Calculated properties

With self-consistent phonons (a learned potential corrected by r²SCAN+U, on DFT's structure as the potential relaxed it when warm), we obtain for potassium niobium tungsten oxide (KNbWO$_6$) in Ima2 a SCPH vibrational Helmholtz free energy at T = 600 K (r2SCAN+U-corrected ML potential) of -58.5 meV/atom, a V(600 K) from SCPH with an r2SCAN+U-corrected interatomic potential of 15.74 Å³/atom and a σ (anharmonicity, 600 K, SCPH, r²SCAN+U-corrected potential) of 0.39.